Simulation summary

crystal & symmetry & system & method & remark & defect concentration at which κ_latt(300 K) is 10% below its defect-free value [cm⁻³] & defect concentration at which κ_latt(300 K) is 50% below its defect-free value [cm⁻³] \\
\hline
zinc-blende Ge0.5Si0.5 & F-43m, no. 216 & Sb at the Si position, ordered host, defect in charge state +1, excluding free-carrier scattering & HSE06 (partly with r²SCAN force constants) + T-matrix and Boltzmann transport & the same calculation in r2SCAN missed its lab check on dopants that give free carriers; the real, disordered material conducts heat much less well & 2.8e+18 & 6e+19 \\
C & Fd-3m & Ru on C's site, neutral & HSE06 (partly with r²SCAN force constants) + T-matrix and Boltzmann transport & the same calculation in r2SCAN missed its lab check; from a small supercell, whose images affect the defect strongly & 1.3e+18 & 2.1e+19 \\
cubic boron monoarsenide & - & C interstitial, net charge: +1, unpaired electrons: 1, free-carrier scattering omitted & PBEsol (partly with r²SCAN force constants) + T-matrix and Boltzmann transport & the same calculation in r2SCAN missed its lab check on dopants that give free carriers; leaves out scattering by the defect's spin or reorientation; from a small supercell, whose images affect the defect strongly & 6.9e+17 & 7.3e+18 \\
wurtzite gallium mononitride & - & Si at the Ga position, charge state +1, free-carrier scattering neglected, directionally averaged & r²SCAN + T-matrix and Boltzmann transport & this method missed its lab check on dopants that give free carriers; the defect's scattering is probably a little low & 1.4e+19 & 3.1e+20 \\